## SnZn5S2Se4 (C2/m)
PET-MAD-S 1.6 (machine-learned potential) results
remark: without LO-TO splitting
maximum zone-center phonon frequency (no LO-TO splitting): 261 cm⁻¹

## LaLiIn (P6_3/mmc)
PET-MAD-S 1.6 (machine-learned potential) results
remark: without LO-TO splitting
maximum zone-center phonon frequency (no LO-TO splitting): 351 cm⁻¹

## Y2Zn2Cu (C2/m)
PET-OMat-S (machine-learned potential) results
remark: without LO-TO splitting
maximum zone-center phonon frequency (no LO-TO splitting): 196 cm⁻¹

## Co2Cu3Pt3 (Pm)
PET-OMat-S (machine-learned potential) results
remark: without LO-TO splitting
maximum zone-center phonon frequency (no LO-TO splitting): 231 cm⁻¹

## BaMg6Li2Au2 (Amm2)
PET-OMAD-S (machine-learned potential) results
remark: without LO-TO splitting
maximum zone-center phonon frequency (no LO-TO splitting): 348 cm⁻¹

## LaIr2GeSi (I4mm)
HSE06 results
remark: without LO-TO splitting
maximum zone-center phonon frequency (no LO-TO splitting): 386 cm⁻¹

## Hg3MgSTe3 (R3m)
SG4 results
remark: without LO-TO splitting
maximum zone-center phonon frequency (no LO-TO splitting): 265 cm⁻¹

## PbFe4As10O22 (P-1), ε_biax = -0.5% in the (001) plane
rVV10 results
remark: not the ground state; without LO-TO splitting
maximum zone-center phonon frequency (no LO-TO splitting): 726 cm⁻¹

## Pb3ZnS4 (Pmm2)
PET-OMat-S (machine-learned potential) results
remark: without LO-TO splitting
maximum zone-center phonon frequency (no LO-TO splitting): 281 cm⁻¹

## AlGa (R-3m), ε_biax = -1.5% in the (0001) plane
r2SCAN results
remark: doubtful: the k-mesh, or the interpolation on it, may be too coarse; without LO-TO splitting
maximum zone-center phonon frequency (no LO-TO splitting): 274 cm⁻¹

## AuCd2 (Immm)
PBEsol results
remark: without LO-TO splitting
maximum zone-center phonon frequency (no LO-TO splitting): 148 cm⁻¹

## Ni3PdPt4Pb4 (I4mm)
PET-OMat-S (machine-learned potential) results
remark: without LO-TO splitting
maximum zone-center phonon frequency (no LO-TO splitting): 185 cm⁻¹